| Crystal | Space group | Case | Functional | Remark | Result |
|---|---|---|---|---|---|
| atomic I on Ni(111) | - | - | RPBE//rev-vdW-DF2 | the same calculation in rev-vdW-DF2 missed its lab check on binding energies | adsorption free energy in the harmonic approximation at 200 °C and 10 Pa -1.49 eV; adsorption free energy in the harmonic approximation at 300 °C and 10 Pa -1.29 eV; adsorption free energy in the harmonic approximation at 400 °C and 10 Pa -1.08 eV |
| conversion of H$_{2}$O$_{2}$ and Si(OH)(OSiH$_{3}$)$_{3}$ to Si(OH)(OOH)(OSiH$_{3}$)$_{2}$ and SiH$_{3}$(OH) in an aqueous medium | - | purely implicit solvation in pure water, undissociated molecules at 1 M | ωB97M-V/SMD//B3LYP-D4 | checked against only a few measurements | ΔG at 25 °C 28.9 kJ/mol; electronic reaction energy 30.2 kJ/mol |
| zinc-blende SiGe | F-43m | C on Si's site next to interstitial H, an ordered alloy, charge 0, spin 1/2, about C3v symmetry, nucleus: Ge with 1 H at 2.16 Å and 3 Si at 2.35 Å, with the most spin | DD-PBE0 on HSE06 geometries | the isotropic part lacks core polarization | isotropic component of the germanium-73 hyperfine tensor -30.9 MHz; uniaxial part (A∥ − A$_{iso}$)/2 of the Ge-73 hyperfine tensor -24.5 MHz |
| divanadium nitride (V$_{2}$N) | P$\bar{3}$1m, trigonal | W diffusion via vacancies, occupying the V lattice site, associated with a missing V atom | RPBE on r2SCAN geometries | the same calculation in r2SCAN missed its lab check; a lower path may be missing | E$_{a}$ for diffusion at constant c$_{v}$ 3.07 eV |
| ScF3(100) at its fivefold site | - | ligand transfer F* + SiCl2(CH3)2 → Cl* + SiFCl(CH3)2, which hands Cl to a top Sc atom (originally bonded to 5 F), 1.62 nm² cell | transition-state theory on HSE06-D3(BJ)//r2SCAN+rVV10 | r2SCAN+rVV10 missed its lab check on barriers | log10 of the reaction rate per free site (s⁻¹) from the gas at 1 Torr and 150 °C 1.0; log10 of the reaction rate per free site (s⁻¹) from the gas at 1 Torr and 250 °C 0.6; log10 of the reaction rate per free site (s⁻¹) from the gas at 1 Torr and 350 °C 0.3; log10 of the kinetic constant in s⁻¹ for the adsorbed molecule passing over the barrier at 150 °C 2.6; log10 of the kinetic constant in s⁻¹ for the adsorbed molecule passing over the barrier at 250 °C 4.2; log10 of the kinetic constant in s⁻¹ for the adsorbed molecule passing over the barrier at 350 °C 5.3 |
| Cl diffusion along the Σ3(112)[1$\bar{1}$0] symmetric tilt GB in bcc Mo | - | - | r²SCAN | this method missed its lab check | activation energy for diffusion along [1$\bar{1}$0] (including any defect formation energy) 2.45 eV; activation energy for diffusion along [11$\bar{1}$] (including any defect formation energy) 2.47 eV; activation energy difference relative to bulk diffusion, along the easiest direction -0.62 eV; effective boundary activation energy with segregation, Q$_{gb}$ + E$_{seg}$, minus the bulk activation energy (lowest-Q direction) -1.25 eV |
| a-Al$_{2}$O$_{3}$ (7.2 OH/nm²) | - | reaction O-H* + AlMe3 → O-AlMe2* + CH4 (AlMe3 = trimethylaluminium) at a full inhibitor layer of aniline (bound by aniline + OH* → C6H6N* + H2O; 4.5 per nm²), A = 1.11 nm² per cell | r2SCAN+rVV10 | not checked against measurements; one patch of a glass that a learned potential made; the slab has a lower form | saddle-point energy relative to the isolated reactants 0.54 eV; activation energy E$_{a}$ referenced to the adsorbed state 1.04 eV; ΔE$_{TS}$ = E$_{TS}$(with inhibitor) − E$_{TS}$(without inhibitor), best site on each surface 2.07 eV; E(adsorbed products) − E(separated reactants) -0.72 eV; reaction energy to the fully separated products, referenced to the separated reactants -2.26 eV |
| wurtzite GaN with Be on 8.33% of the cation sites and Ti on 8.33% of the cation sites | - | stress-free, one quasi-random Ga40Be4Ti4N48 cell | r2SCAN+rVV10 | - | ECN of Ga 4.0; average bond distance of Ga to its bonded neighbors 1.942 Å; ECN of Be 3.9; average bond distance of Be to its bonded neighbors 1.814 Å; ECN of Ti 4.0; average bond distance of Ti to its bonded neighbors 1.920 Å |